Simulation summary

PBEsol gives Ti3Mo3Al2 [Pmm2] a Debye temperature derived from elastic moduli of 352.0 K.
GFN1-xTB (tight binding) predicts that Ga3AlNP3 [Pmm2] has a Debye temperature derived from elastic moduli of 402.5 K.
PBEsol gives Na2Ge2O5 [C2/m] a Debye temperature derived from elastic moduli of 366.1 K.
HSE06 gives Mo2RuNi [P4/mmm] a Debye temperature derived from elastic moduli of 491.8 K.
PBEsol predicts that CsRb2I3 [P-3m1] has a Debye temperature derived from elastic moduli of 103.7 K.
LDA gives AlInSi2O7 [C2] a Debye temperature derived from elastic moduli of 616.5 K.
PBEsol predicts that CsLi2Bi [Pmmn] has a Debye temperature derived from elastic moduli of 148.4 K.
PBEsol predicts that CuInSiSe4 [I-4] has a Debye temperature derived from elastic moduli of 225.3 K.
PBEsol gives Sr2Pd2Ag [Immm] a Debye temperature derived from elastic moduli of 217.3 K.
PBEsol predicts that Li2GeI4 [C2/m] has a Debye temperature derived from elastic moduli of 145.2 K.
PBEsol predicts that In3PSb2 [Pmm2] has a Debye temperature derived from elastic moduli of 217.0 K.
PBEsol gives GaAlAsSb [P3m1] a Debye temperature derived from elastic moduli of 300.8 K.
PBEsol predicts that Mg6La4LiAg [Fmm2] has a Debye temperature derived from elastic moduli of 244.6 K.
PBEsol predicts that ZnGe2O5 [C2/c] has a Debye temperature derived from elastic moduli of 510.5 K.
PBEsol predicts that TaMo2Si6 [C222] has a Debye temperature derived from elastic moduli of 643.1 K.
PBEsol gives LaLuO3 [P3m1] a Debye temperature derived from elastic moduli of 266.4 K.